Computed values

[LAK on r2SCAN geometries] a-InGaZnO4 model prepared by cooling at 3 K/ps, O atom (bonded to 2 In, 1 Ga and 1 Zn; 2.70 Å from the defect) at an O vacancy holding one H (charge -1; as H on metal; the missing O was bonded to 2 Ga and 1 Zn; nearest metals Zn at 1.4 Å, Ga at 1.4 Å, Ga at 2.0 Å, Zn at 3.4 Å and Zn at 3.7 Å) (remark: such values missed their lab check; a learned potential made the glass; it may ionize in a larger cell; metals trap two of the electrons, and in HSE06 such forms are almost never as stable as charge +1): ¹⁷O NMR quadrupolar coupling parameter C_Q = 2.39 MHz